(10-10) face of α-quartz SiO2 carrying 7.6 vicinal silanol groups per nm², etch step (*O)3Si(OH) + H2O(g) → (*O)2Si(OH)2 + *OH (H2O breaking the Si-O back bond, with a neighbouring group of the surface as the proton's relay), 1.31 nm² cell | r2SCAN+rVV10 | pre-reaction highest occupied energy level of the slab with respect to vacuum: -8.50 eV | lowest unoccupied orbital energy of the initial slab on the absolute vacuum scale: -2.06 eV | dipole change Δμ per cell along the outward surface normal (adsorbed-product state minus starting surface): 0.37 e Å